First-principles data

r2SCAN+rVV10 run on orthorhombic ZnEu₂Sr (space group Cmcm, No. 63) finished: formation energy per atom = -0.10 eV per atom
r2SCAN run on hexagonal InYEu (space group P6₃/mmc, No. 194) finished: K_0 = 43 GPa